Ac2HfN2Se2 (space group I4/mmm)
functional: SevenNet-0 (machine-learned potential)
atomic volume: 21.2 A^3/atom

Bi2Ir2O7 (space group Fd-3m), -0.75% biaxial strain in the (111) plane
functional: r2SCAN meta-GGA
atomic volume: 12.5 A^3/atom